Simulation summary

Within BEEF-vdW, the (110) surface of TiAu2Cu in P4/mmm (4.2 Å film) is found to have an E_vac − EF of 4.60 eV.

Within hybrid DFT (HSE06), the (100) surface of WCo2Ni in I4/mmm (7.2 Å film) is found to have an E_vac − EF of 4.68 eV.

The (110) surface plane of AgCu5 in Amm2 (5.5 Å thick) was studied in hybrid DFT (HSE06), where its E_vac − EF equals 4.29 eV.

Within DFT (r2SCAN), the (11-20) surface of La2SbSe in R-3m (6.6 Å film) is found to have an E_vac − EF of 3.09 eV.

Within DFT (LDA), the (100) surface plane of Co2Pt in Pnma (5.1 Å thick) is found to have an E_vac − EF of 4.93 eV.

Yttrium substituting for zirconium in a sheet of Se4SnZr (1/4 substitution) was studied in DFT (LDA), where its E_vac − EF equals 6.37 eV.

The (100) surface of MnNi2Zn in I4/mmm (7.5 Å film) was studied in DFT (r2SCAN), where its E_vac − EF equals 4.46 eV.

The (100) surface plane of NiPtTiZn in I-4m2 (7.6 Å thick) was studied in hybrid DFT (HSE06), where its E_vac − EF equals 4.39 eV.

Within DFT (PBEsol), the (010) surface plane of Ag7Au2Ga2 in C2/m (12.0 Å thick) is found to have an E_vac − EF of 4.59 eV.

Within DFT (r2SCAN), a sheet of RhMn3Te8 is found to have an E_vac − EF of 4.71 eV.

Within hybrid DFT (HSE06), the (001) surface plane of AsPtSb in P21/c (6.3 Å thick) is found to have an E_vac − EF of 4.98 eV.

Within HSEsol, the (100) surface plane of AlCa6Zn in I4/mmm (10.5 Å thick) is found to have an E_vac − EF of 3.00 eV.

Within DFT (r2SCAN), a neutral Se vacancy (next to 2 Mo and 1 Nb) in a sheet of NbMoSe4 (36-atom cell) is found to have an E_vac − EF of 5.46 eV.

Within DFT (LDA), the (100) surface plane of RuZn3 in I4/mmm (3.7 Å thick) is found to have an E_vac − EF of 3.57 eV.

Within hybrid DFT (HSE06), the (110) surface plane of AgCa3Pd2 in P4/mmm (5.0 Å thick) is found to have an E_vac − EF of 2.57 eV.

Within DFT (LDA), the (100) surface plane of BaPSc in P4/nmm (10.5 Å thick) is found to have an E_vac − EF of 1.96 eV.

The (10-10) surface of Cu5Si in P-62m (3.8 Å film) was studied in DFT (LDA), where its E_vac − EF equals 4.56 eV.

The (100) surface plane of FePt3 in I4/mmm (5.8 Å thick) was studied in DFT (PBEsol), where its E_vac − EF equals 5.29 eV.

The (110) surface plane of GaRu3Ti2 in P4/mmm (8.6 Å thick) was studied in HSE12s, where its E_vac − EF equals 4.52 eV.

The (100) surface of MnNiCu2 in I4/mmm (3.5 Å film) was studied in hybrid DFT (HSE06), where its E_vac − EF equals 3.95 eV.

Within DFT (r2SCAN), the (110) surface plane of InZnZr2 in Pmmm (9.9 Å thick) is found to have an E_vac − EF of 4.19 eV.

Within DFT (r2SCAN), the (101) surface plane of GeSY in P4/nmm (17.2 Å thick) is found to have an E_vac − EF of 4.35 eV.

Within DFT (LDA), the (110) surface plane of Al3Co2Nb in P4/mmm (8.0 Å thick) is found to have an E_vac − EF of 4.76 eV.

The (110) surface plane of CuPdScSn in F-43m (4.5 Å thick) was studied in HSEsol, where its E_vac − EF equals 3.92 eV.